Calculated properties

When GaInTi6Se (space group F-43m) is calculated with r2SCAN+SOC, the energy of mixing ΔE_mix (reference states: Ti6Ga2Se and Ti6In2Se, both in space group Fm-3m) is 5.817 meV per atom.

We ran DFT (PBEsol) on GaZnNO (space group Pmc21) and found that its cell volume per atom is 11.7 Å³ per atom.

We ran HSE06 hybrid DFT on the IrFe3 (0001) surface (space group R-3m) (3.4 Å thick film) and found that its calculated bandgap energy is 0.00 eV.

We ran HSE06 hybrid DFT on the GaCu2Y2 (100) surface (space group C2/c) (9.1 Å thick film) and found that its workfunction is 2.68 eV.